Relaxed structures from a DFT study of these cases:
- an O vacancy with added F near the interface of orthorhombic Hf0.5Zr0.5O2(100) on amorphous SiO2
- an O vacancy near the interface of orthorhombic Hf0.5Zr0.5O2(100) on amorphous SiO2

They can include metastable forms and reference structures, such as a clean host or a free molecule. Learned potentials proposed many of the starting structures, and made any amorphous part.

A periodic cell (FHf25O173Si37Zr25, charge +1), relaxed in r2SCAN:
261
Lattice="11.3069 0 0 0.0483 11.343 0 0 0 25.8547" pbc="T T T"
O 11.176 10.275 0.025
O 6.725 1.071 0.148
O 2.867 6.013 0.128
O 4.939 7.658 0.221
O 9.301 1.88 0.273
O 0.345 6.785 0.292
O 7.26 8.846 0.259
O 4.87 4.118 0.392
O 2.434 10.925 0.359
Zr 2.413 1.842 0.948
Zr 9.109 4.12 0.933
Hf 1.091 4.982 0.939
Hf 3.55 9.308 1.047
Zr 11.288 8.607 1.178
Hf 5.905 2.779 1.347
Zr 4.633 5.845 1.278
Zr 6.827 10.701 1.267
Hf 10.458 0.612 1.429
Hf 8.225 7.396 1.392
O 8.792 10.742 1.739
O 4.246 1.595 1.771
O 10.914 3.69 1.818
O 6.586 6.196 1.847
O 1.859 8.445 1.866
O 7.681 3.322 2.418
O 2.022 3.409 2.443
O 5.313 10.087 2.397
O 0.93 1.09 2.456
O 3.191 5.584 2.642
O 8.891 5.609 2.577
O 9.907 7.928 2.55
O 6.479 1.026 2.74
O 4.157 7.916 2.65
O 11.034 10.236 2.68
O 0.692 6.13 2.923
O 5.28 4.029 2.999
O 7.481 8.671 2.966
O 3.004 10.728 3.021
O 9.781 1.624 3.105
Zr 4.591 0.513 3.612
Zr 0.256 2.856 3.611
Zr 7.052 5.117 3.639
Zr 2.418 7.332 3.607
Zr 9.263 9.7 3.712
Hf 7.944 1.818 4.012
Hf 3.423 4.081 4.01
Hf 10.3 6.304 4.006
Hf 5.644 8.593 3.951
Hf 1.25 10.888 3.975
O 3.487 1.99 4.456
O 10.329 4.243 4.514
O 5.813 6.532 4.463
O 1.238 8.797 4.491
O 8.087 11.105 4.521
O 0.503 1.287 5.035
O 5.06 10.341 5.026
O 7.292 3.56 5.058
O 2.749 5.816 5.118
O 9.569 8.094 5.052
O 1.675 3.558 5.244
O 8.463 5.834 5.216
O 6.175 1.301 5.336
O 3.936 8.088 5.258
O 10.707 10.388 5.269
O 4.681 4.255 5.716
O 0.18 6.521 5.717
O 6.958 8.815 5.672
O 2.467 11.086 5.718
O 9.162 2.019 5.761
Zr 2.303 1.804 6.288
Zr 9.105 4.087 6.293
Zr 4.569 6.35 6.274
Zr 0.073 8.634 6.262
Zr 6.851 10.892 6.281
Hf 10.365 0.638 6.606
Hf 8.121 7.431 6.581
Hf 3.648 9.683 6.605
Hf 5.856 2.885 6.657
Hf 1.359 5.138 6.66
O 6.426 6.237 7.107
O 1.926 8.559 7.128
O 4.134 1.747 7.19
O 10.945 3.978 7.177
O 8.678 10.844 7.176
O 0.819 1.138 7.617
O 9.886 7.965 7.643
O 7.618 3.441 7.727
O 3.143 5.66 7.703
O 5.398 10.243 7.659
O 8.78 5.695 7.843
O 11.039 10.222 7.825
O 4.278 7.988 7.867
O 6.531 1.163 7.989
O 1.983 3.4 7.971
O 7.509 8.572 8.329
O 9.761 1.762 8.437
O 5.23 3.961 8.432
O 0.748 6.277 8.35
O 3.058 10.825 8.38
Zr 6.936 5.236 8.905
Zr 2.503 7.446 8.877
Zr 9.216 9.749 8.88
Zr 4.745 0.643 8.957
Zr 0.163 2.894 8.969
Hf 1.209 10.841 9.143
Hf 10.203 6.441 9.176
Hf 5.699 8.716 9.287
Hf 7.925 1.943 9.354
Hf 3.422 4.059 9.352
O 5.685 6.618 9.69
O 1.211 8.786 9.655
O 10.306 4.377 9.844
O 3.525 1.978 10.001
O 8.298 11.298 9.996
O 0.624 1.222 10.149
O 9.602 8.173 10.241
O 2.72 5.841 10.274
O 5.159 10.474 10.258
O 7.289 3.719 10.425
O 8.396 6.003 10.402
O 10.71 10.396 10.361
O 6.184 1.469 10.649
O 3.888 8.218 10.563
O 1.583 3.56 10.696
O 7.018 8.966 10.949
O 11.302 6.572 11.023
O 4.648 4.305 11.072
O 2.273 10.84 11.141
O 9.172 2.235 11.159
Zr 0.133 8.689 11.446
Zr 2.209 1.54 11.508
Zr 9.015 4.311 11.492
Zr 4.464 6.418 11.459
Hf 9.965 0.421 11.659
Zr 6.733 10.973 11.694
Hf 8.238 7.586 11.841
Hf 1.248 5.325 11.854
Hf 5.902 3.056 12.121
O 6.391 6.404 12.172
O 1.82 8.225 12.312
Hf 3.356 9.495 12.327
O 10.83 4.037 12.587
O 8.461 11.126 12.616
O 0.24 1.478 12.704
O 3.016 5.831 12.864
O 9.897 8.198 12.896
O 10.978 10.351 12.942
O 3.47 1.034 13.001
O 8.778 5.835 13.004
O 5.152 10.408 13.102
O 6.084 1.284 13.166
O 7.448 3.829 13.241
O 4.618 7.772 13.203
Si 0.33 2.914 13.332
O 1.904 3.303 13.331
O 7.295 8.326 13.54
O 4.553 3.453 13.617
Si 6.113 7.275 13.586
Si 4.79 0.519 13.807
O 0.803 5.865 13.8
Si 10.334 9.307 14.018
Si 7.807 5.177 14.15
O 2.698 9.885 14.194
Si 2.28 6.147 14.349
Si 3.196 3.54 14.433
O 6.498 6.059 14.636
F 11.133 2.729 14.905
O 0.295 8.766 14.854
O 9.192 9.639 15.118
O 2.894 4.915 15.216
O 2.526 7.466 15.224
Si 1.873 8.952 15.201
O 4.749 0.665 15.437
O 2.865 2.371 15.513
O 8.699 4.961 15.484
O 0.384 0.285 15.949
Si 11.137 1.709 16.352
Si 4.106 1.825 16.4
O 9.472 7.361 16.423
O 9.561 1.683 16.544
O 5.08 3.132 16.562
Si 9.172 8.953 16.6
Si 9.395 5.777 16.714
O 1.782 9.563 16.734
O 10.817 5.037 17.014
Si 0.518 10.466 17.159
O 0.631 2.714 17.277
O 7.519 3.052 17.366
O 7.756 9.168 17.397
O 10.417 9.681 17.378
Si 6.05 3.559 17.786
O 3.657 1.402 17.905
Si 8.749 2.184 17.875
Si 11.128 3.879 18.112
O 8.652 5.546 18.114
O 6.111 5.134 18.17
O 0.648 0.096 18.456
O 8.256 0.879 18.651
O 9.816 3.096 18.692
Si 7.074 8.915 18.879
Si 7.353 5.803 19.015
O 5.584 2.705 19.073
O 5.47 9.059 19.188
O 0.725 4.376 19.311
O 7.333 7.38 19.259
Si 4.253 1.835 19.376
O 1.35 6.924 19.675
O 0.688 9.418 19.921
O 7.806 9.944 19.888
Si 8.483 0.029 20.01
Si 0.328 10.972 19.98
O 4.687 0.507 20.155
O 10.085 11.157 20.271
O 3.31 2.667 20.415
O 7.5 5.073 20.439
Si 1.212 5.47 20.373
O 3.133 8.735 20.488
Si 1.589 8.265 20.556
Si 4.741 8.795 20.638
O 2.664 5.11 20.94
O 1.064 0.457 21.099
O 7.931 0.907 21.217
O 5.111 4.363 21.206
Si 3.599 3.917 21.449
O 5.261 7.436 21.352
O 0.195 5.564 21.63
Si 4.706 0.15 21.743
Si 6.61 4.622 21.712
O 5.146 9.937 21.72
O 0.989 8.014 22.046
O 7.253 3.263 22.274
O 3.28 0.367 22.409
Si 7.238 1.668 22.43
Si 1.715 0.655 22.559
O 5.738 1.088 22.557
Si 0.434 6.672 22.8
O 6.526 5.761 22.86
Si 5.498 7.017 22.904
O 3.407 3.688 23.045
O 1.43 2.143 23.127
O 4.106 6.688 23.64
O 10.388 6.779 23.666
O 1.198 10.938 23.657
O 8.098 1.378 23.775
O 1.622 6.272 23.801
O 6.199 8.217 23.756
Si 2.525 2.859 24.132
Si 2.833 6.964 24.642
O 3.315 1.735 24.964
O 2.669 8.492 25.143
Si 1.124 11.108 25.249
Si 7.925 1.901 25.272
Si 10.187 6.447 25.258
Si 5.883 8.683 25.252
O 1.871 3.591 25.479
O 10.685 4.801 25.511
O 7.435 3.406 25.623
O 5.209 10.111 25.623
O 0.584 1.234 25.777
O 8.637 5.9 25.807
O 9.679 7.989 25.851

A periodic cell (FHf25O173Si37Zr25, charge -1), relaxed in r2SCAN:
261
Lattice="11.3069 0 0 0.0483 11.343 0 0 0 25.8547" pbc="T T T"
O 11.195 10.261 0.028
O 6.74 1.058 0.121
O 2.872 6.006 0.134
O 4.936 7.659 0.247
O 9.31 1.859 0.254
O 0.355 6.779 0.293
O 7.262 8.843 0.274
O 4.891 4.126 0.384
O 2.448 10.927 0.379
Zr 9.111 4.11 0.943
Zr 2.414 1.839 0.967
Hf 1.098 4.979 0.967
Hf 3.553 9.313 1.096
Zr 11.292 8.596 1.19
Hf 5.911 2.774 1.338
Zr 4.634 5.837 1.299
Zr 6.832 10.708 1.281
Hf 10.46 0.604 1.439
Hf 8.229 7.389 1.404
O 8.796 10.732 1.735
O 4.253 1.594 1.772
O 10.913 3.679 1.823
O 6.589 6.193 1.85
O 1.857 8.437 1.881
O 7.677 3.317 2.412
O 2.017 3.403 2.445
O 5.322 10.079 2.415
O 0.93 1.082 2.464
O 3.174 5.578 2.645
O 8.888 5.604 2.586
O 9.909 7.921 2.558
O 6.481 1.024 2.725
O 4.151 7.912 2.68
O 11.031 10.229 2.689
O 0.682 6.122 2.93
O 5.274 4.035 2.986
O 7.485 8.654 2.98
O 3.007 10.716 3.022
O 9.774 1.619 3.098
Zr 4.599 0.511 3.634
Zr 0.25 2.85 3.631
Zr 2.413 7.327 3.644
Zr 7.05 5.117 3.658
Zr 9.264 9.688 3.739
Hf 7.939 1.812 4.024
Hf 3.419 4.079 4.026
Hf 10.294 6.297 4.032
Hf 5.649 8.586 3.983
Hf 1.252 10.877 3.995
O 3.478 1.987 4.444
O 10.32 4.235 4.517
O 5.811 6.523 4.47
O 1.237 8.79 4.505
O 8.075 11.097 4.512
O 0.492 1.279 5.037
O 5.051 10.335 5.038
O 7.282 3.555 5.057
O 2.742 5.811 5.126
O 9.561 8.088 5.068
O 1.666 3.557 5.241
O 8.463 5.825 5.238
O 6.161 1.296 5.314
O 3.938 8.077 5.285
O 10.713 10.376 5.285
O 4.671 4.252 5.714
O 0.178 6.52 5.723
O 6.953 8.804 5.686
O 2.465 11.08 5.719
O 9.153 2.01 5.754
Zr 2.288 1.802 6.307
Zr 9.092 4.08 6.325
Zr 4.561 6.343 6.314
Zr 0.057 8.632 6.31
Zr 6.835 10.893 6.307
Hf 10.351 0.629 6.635
Hf 8.113 7.426 6.628
Hf 3.629 9.675 6.642
Hf 5.843 2.876 6.674
Hf 1.347 5.135 6.684
O 6.42 6.227 7.123
O 1.908 8.547 7.145
O 4.118 1.738 7.174
O 10.93 3.979 7.179
O 8.674 10.81 7.152
O 0.815 1.133 7.62
O 7.61 3.43 7.732
O 3.126 5.661 7.709
O 9.884 7.95 7.668
O 5.386 10.226 7.666
O 6.494 1.166 7.947
O 8.769 5.686 7.884
O 4.252 7.977 7.896
O 11.024 10.23 7.87
O 1.97 3.4 7.956
O 7.497 8.547 8.348
O 9.747 1.741 8.406
O 5.224 3.958 8.426
O 0.731 6.265 8.367
O 3.032 10.817 8.388
Zr 2.478 7.435 8.934
Zr 9.195 9.761 8.932
Zr 4.724 0.649 8.984
Zr 0.166 2.878 8.989
Zr 6.924 5.218 8.959
Hf 10.2 6.423 9.241
Hf 1.199 10.854 9.213
Hf 5.684 8.698 9.317
Hf 7.91 1.909 9.352
Hf 3.405 4.054 9.378
O 5.67 6.603 9.709
O 1.172 8.786 9.683
O 10.316 4.355 9.878
O 8.101 11.228 9.857
O 3.518 1.99 9.967
O 0.634 1.25 10.155
O 2.707 5.833 10.284
O 9.589 8.167 10.268
O 5.125 10.461 10.263
O 7.291 3.698 10.45
O 10.655 10.452 10.441
O 8.408 5.964 10.453
O 6.144 1.473 10.63
O 3.864 8.215 10.587
O 1.602 3.557 10.662
O 9.169 2.164 11.049
O 6.972 8.914 10.973
O 4.641 4.309 11.068
O 11.3 6.532 11.083
O 2.263 10.865 11.155
Zr 9.045 4.24 11.55
Zr 4.403 6.413 11.499
Zr 0.108 8.691 11.49
Zr 2.196 1.628 11.592
Zr 6.725 10.959 11.661
Hf 10.046 0.49 11.855
Hf 8.217 7.557 11.877
Hf 1.152 5.19 11.985
Hf 5.887 3.06 12.14
O 6.353 6.374 12.191
O 1.803 8.28 12.34
Hf 3.324 9.553 12.362
O 8.47 10.987 12.513
O 10.839 3.905 12.647
O 0.463 1.384 12.682
O 2.932 5.837 12.882
O 9.877 8.181 12.928
O 3.523 0.995 12.992
O 8.77 5.804 13.031
O 11.001 10.316 13.02
O 6.128 1.27 13.149
O 5.181 10.381 13.128
O 4.588 7.74 13.246
O 1.833 3.283 13.331
O 7.421 3.822 13.274
F 9.708 1.937 13.599
Si 0.052 2.661 13.635
O 4.508 3.451 13.583
Si 6.083 7.234 13.609
O 7.279 8.272 13.577
Si 4.841 0.508 13.81
O 0.742 5.883 13.879
Si 10.319 9.276 14.061
Si 7.801 5.162 14.187
O 2.675 9.887 14.237
Si 3.115 3.529 14.381
Si 2.232 6.15 14.398
O 6.472 6.022 14.662
O 0.262 8.72 14.908
O 9.161 9.657 15.123
O 2.882 4.905 15.214
O 2.493 7.474 15.276
Si 1.834 8.967 15.252
O 4.824 0.681 15.438
O 2.93 2.366 15.5
O 8.696 5.023 15.532
O 0.372 0.391 15.936
Si 11.243 1.963 15.893
O 9.661 1.933 16.336
Si 4.173 1.859 16.381
O 9.462 7.434 16.483
O 5.172 3.143 16.579
Si 9.169 9.029 16.625
Si 9.425 5.842 16.742
O 1.721 9.643 16.751
O 0.712 2.847 17.031
O 10.874 5.17 17.012
Si 0.485 10.631 17.135
O 7.605 3.069 17.428
O 7.734 9.227 17.401
O 10.387 9.807 17.384
Si 8.931 2.234 17.741
Si 6.134 3.561 17.812
O 3.715 1.436 17.891
Si 11.256 3.913 17.979
O 6.168 5.142 18.208
O 8.704 5.592 18.158
O 0.66 0.159 18.497
O 8.515 0.881 18.52
O 9.966 3.136 18.613
Si 7.082 8.973 18.886
Si 7.398 5.85 19.037
O 5.637 2.712 19.1
O 0.852 4.386 19.217
O 5.475 9.077 19.207
O 7.364 7.437 19.273
Si 4.29 1.855 19.363
O 1.386 6.935 19.666
Si 8.561 0.107 19.936
O 0.705 9.428 19.931
O 7.79 10.059 19.856
Si 0.352 10.988 19.99
O 4.683 0.507 20.139
Si 1.255 5.461 20.326
O 3.356 2.683 20.418
O 10.114 11.138 20.358
O 7.53 5.151 20.483
O 3.143 8.745 20.52
Si 1.596 8.271 20.557
Si 4.75 8.81 20.654
O 2.696 5.125 20.946
O 1.111 0.446 21.12
O 7.973 1.062 21.086
O 5.141 4.388 21.232
O 5.274 7.454 21.372
Si 3.628 3.93 21.456
O 0.228 5.542 21.59
Si 4.735 0.173 21.727
Si 6.636 4.666 21.736
O 5.16 9.956 21.73
O 0.984 7.997 22.04
O 7.288 3.315 22.305
O 3.33 0.41 22.434
Si 7.293 1.713 22.372
O 5.802 1.106 22.498
Si 1.754 0.657 22.574
Si 0.448 6.64 22.78
O 6.533 5.792 22.897
Si 5.497 7.039 22.926
O 1.448 2.142 23.147
O 3.421 3.69 23.052
O 8.126 1.384 23.732
O 4.105 6.704 23.654
O 10.402 6.736 23.657
O 1.247 10.933 23.672
O 1.632 6.265 23.797
O 6.188 8.243 23.778
Si 2.543 2.864 24.148
Si 2.827 6.967 24.657
O 3.335 1.744 24.982
Si 7.94 1.888 25.243
O 2.663 8.492 25.165
Si 10.199 6.433 25.26
Si 5.876 8.688 25.282
Si 1.144 11.099 25.264
O 1.88 3.591 25.493
O 10.694 4.791 25.523
O 7.451 3.392 25.607
O 5.204 10.114 25.652
O 0.594 1.225 25.782
O 8.646 5.889 25.813
O 9.687 7.976 25.848

A periodic cell (FHf25O173Si37Zr25, net moment 1 μB), relaxed in r2SCAN:
261
Lattice="11.3069 0 0 0.0483 11.343 0 0 0 25.8547" pbc="T T T"
O 11.18 10.272 0.034
O 6.735 1.059 0.129
O 2.868 6.002 0.146
O 4.936 7.654 0.23
O 9.307 1.869 0.263
O 0.344 6.777 0.289
O 7.261 8.846 0.255
O 4.887 4.125 0.382
O 2.443 10.918 0.375
Zr 9.104 4.113 0.933
Hf 1.087 4.973 0.939
Zr 2.414 1.847 0.957
Hf 3.548 9.288 1.044
Zr 11.283 8.599 1.18
Hf 5.912 2.776 1.335
Zr 4.634 5.835 1.294
Zr 6.823 10.7 1.271
Hf 10.457 0.614 1.439
Hf 8.225 7.396 1.387
O 8.789 10.747 1.738
O 4.247 1.607 1.774
O 10.908 3.687 1.82
O 6.587 6.204 1.843
O 1.851 8.449 1.867
O 7.675 3.328 2.41
O 2.018 3.42 2.437
O 5.301 10.098 2.398
O 0.924 1.1 2.469
O 9.896 7.936 2.547
O 8.886 5.614 2.576
O 6.478 1.033 2.732
O 3.187 5.596 2.657
O 4.146 7.929 2.657
O 11.028 10.24 2.687
O 0.683 6.139 2.923
O 5.273 4.045 2.985
O 7.471 8.684 2.958
O 2.994 10.746 3.046
O 9.772 1.629 3.107
Zr 4.584 0.527 3.621
Zr 0.248 2.868 3.622
Zr 7.045 5.131 3.644
Zr 2.408 7.345 3.62
Zr 9.253 9.711 3.72
Hf 7.936 1.827 4.019
Hf 3.419 4.095 4.022
Hf 10.291 6.314 4.012
Hf 5.636 8.61 3.959
Hf 1.24 10.901 3.993
O 3.479 2.005 4.462
O 10.316 4.254 4.511
O 5.806 6.548 4.457
O 1.227 8.811 4.496
O 8.073 11.115 4.521
O 5.047 10.358 5.032
O 0.488 1.306 5.053
O 7.281 3.573 5.053
O 2.738 5.834 5.124
O 9.556 8.109 5.052
O 1.666 3.578 5.239
O 8.454 5.848 5.218
O 6.162 1.316 5.335
O 3.928 8.106 5.265
O 10.697 10.405 5.284
O 4.673 4.274 5.714
O 0.168 6.54 5.716
O 6.945 8.833 5.671
O 2.447 11.107 5.737
O 9.149 2.032 5.764
Zr 2.284 1.828 6.303
Zr 9.091 4.104 6.304
Zr 4.554 6.371 6.289
Zr 0.058 8.655 6.281
Zr 6.834 10.912 6.297
Hf 10.354 0.658 6.631
Hf 8.105 7.45 6.592
Hf 3.631 9.705 6.621
Hf 5.843 2.9 6.67
Hf 1.35 5.162 6.669
O 6.41 6.257 7.106
O 1.912 8.572 7.126
O 4.111 1.769 7.201
O 10.935 3.994 7.165
O 8.665 10.864 7.174
O 9.871 7.989 7.646
O 0.81 1.166 7.651
O 7.606 3.462 7.723
O 3.131 5.686 7.705
O 5.377 10.27 7.663
O 8.756 5.724 7.848
O 4.261 8.013 7.874
O 11.026 10.253 7.853
O 6.504 1.191 7.987
O 1.97 3.426 7.964
O 0.732 6.302 8.348
O 7.492 8.599 8.326
O 9.748 1.781 8.441
O 5.218 3.971 8.432
O 3.031 10.841 8.404
Zr 6.918 5.255 8.925
Zr 2.485 7.481 8.892
Zr 9.193 9.783 8.905
Zr 4.715 0.68 8.986
Zr 0.149 2.927 8.979
Hf 10.186 6.467 9.184
Hf 1.189 10.89 9.194
Hf 5.684 8.744 9.299
Hf 7.906 1.966 9.363
Hf 3.403 4.074 9.374
O 5.674 6.649 9.688
O 1.191 8.827 9.66
O 10.263 4.398 9.792
O 8.235 11.311 9.968
O 3.484 1.98 10.055
O 0.567 1.275 10.214
O 9.584 8.202 10.248
O 2.715 5.874 10.266
O 5.148 10.503 10.257
O 7.277 3.749 10.421
O 8.392 6.025 10.424
O 10.676 10.438 10.394
O 6.158 1.505 10.636
O 3.87 8.258 10.562
O 1.621 3.595 10.665
O 11.297 6.603 11.009
O 7.007 8.985 10.954
O 4.651 4.349 11.056
O 9.116 2.246 11.17
O 2.201 10.885 11.185
Zr 9.023 4.33 11.511
Zr 4.436 6.458 11.463
Zr 0.114 8.719 11.457
Zr 2.124 1.613 11.597
Hf 9.977 0.47 11.725
Zr 6.723 11.001 11.684
Hf 1.225 5.336 11.852
Hf 8.225 7.606 11.864
Hf 5.881 3.089 12.117
O 6.371 6.446 12.165
O 1.805 8.245 12.311
O 10.915 4.049 12.361
Hf 3.31 9.544 12.374
O 8.446 11.137 12.612
O 0.106 1.574 12.802
O 3.009 5.829 12.868
O 9.888 8.219 12.91
O 3.418 0.987 13.033
O 8.761 5.841 13.044
O 10.984 10.361 12.979
O 6.051 1.304 13.139
O 5.15 10.414 13.094
O 4.59 7.805 13.198
O 7.406 3.859 13.259
O 1.809 3.291 13.394
Si 0.16 3.023 13.507
O 4.474 3.433 13.561
Si 6.082 7.304 13.584
O 7.277 8.343 13.557
Si 4.779 0.521 13.802
O 0.788 5.861 13.798
Si 10.35 9.305 14.053
Si 7.763 5.202 14.185
O 2.692 9.86 14.255
Si 3.142 3.513 14.432
Si 2.269 6.124 14.354
O 6.428 6.077 14.623
F 10.493 3.518 14.672
O 0.303 8.722 14.866
O 2.877 4.892 15.221
O 2.533 7.432 15.235
O 9.213 9.629 15.158
Si 1.869 8.913 15.26
O 4.798 0.645 15.431
O 2.931 2.349 15.532
O 8.57 5.037 15.573
O 0.478 0.149 15.984
Si 11.286 1.678 16.014
O 9.691 1.609 16.371
Si 4.177 1.812 16.401
O 9.49 7.359 16.475
O 5.173 3.099 16.573
Si 9.197 8.948 16.643
Si 9.417 5.772 16.754
O 1.776 9.445 16.816
O 10.849 5.035 16.959
O 0.695 2.695 17.064
Si 0.548 10.426 17.222
O 7.621 2.933 17.322
O 7.765 9.155 17.419
O 10.428 9.658 17.446
Si 8.906 2.066 17.717
Si 6.182 3.475 17.784
O 3.738 1.374 17.904
Si 11.214 3.803 17.964
O 6.244 5.049 18.185
O 8.77 5.527 18.207
O 0.708 0.035 18.525
O 8.43 0.771 18.547
O 9.928 3.001 18.565
Si 7.098 8.893 18.899
O 5.691 2.635 19.08
Si 7.436 5.769 19.055
O 0.776 4.306 19.212
O 5.489 9.017 19.202
O 7.362 7.353 19.271
Si 4.335 1.796 19.37
O 1.326 6.859 19.65
O 7.809 9.949 19.901
Si 8.539 0.018 19.97
O 0.677 9.355 19.989
Si 0.351 10.919 20.027
O 4.726 0.457 20.159
Si 1.207 5.384 20.313
O 3.387 2.63 20.403
O 10.112 11.107 20.353
O 7.549 5.078 20.504
Si 1.594 8.182 20.548
O 3.14 8.643 20.454
Si 4.741 8.736 20.634
O 2.663 5.053 20.903
O 1.103 0.409 21.132
O 7.958 0.976 21.118
O 5.13 4.376 21.191
Si 3.627 3.892 21.428
O 5.274 7.389 21.361
O 0.212 5.467 21.601
Si 4.731 0.103 21.744
Si 6.62 4.61 21.738
O 5.106 9.876 21.731
O 1.038 7.905 22.049
O 7.227 3.239 22.306
O 3.324 0.376 22.433
Si 7.276 1.639 22.396
Si 1.752 0.634 22.579
O 5.807 0.995 22.551
Si 0.453 6.569 22.783
O 6.516 5.73 22.905
Si 5.494 6.989 22.919
O 3.431 3.665 23.029
O 1.452 2.124 23.141
O 4.094 6.673 23.647
O 10.404 6.718 23.647
O 8.137 1.356 23.749
O 1.236 10.919 23.68
O 1.623 6.187 23.82
O 6.194 8.196 23.764
Si 2.549 2.853 24.132
Si 2.818 6.932 24.646
O 3.337 1.74 24.981
O 2.652 8.464 25.142
Si 7.939 1.884 25.248
Si 10.192 6.432 25.248
Si 5.88 8.675 25.256
Si 1.135 11.1 25.267
O 1.881 3.587 25.475
O 10.686 4.787 25.514
O 7.446 3.39 25.603
O 5.202 10.102 25.621
O 0.593 1.228 25.786
O 8.64 5.893 25.805
O 9.683 7.979 25.832
